DFT results

[LAK on r2SCAN geometries] low-density a-InGaZnO4 (ρ = 4.75 g/cm³), Ga atom (bonded to 4 O; 3.09 Å from the defect) at an O vacancy holding two H (charge +2; as one H on metal and a hydroxyl; the missing O was bonded to 1 In, 1 Ga and 1 Zn; nearest metals Ga at 1.8 Å, In at 2.1 Å, Zn at 2.6 Å, Ga at 3.1 Å and Zn at 3.8 Å) (remark: such values missed their lab check; a learned potential made the glass): NQCC C_Q for Ga-71 = 12.1 MHz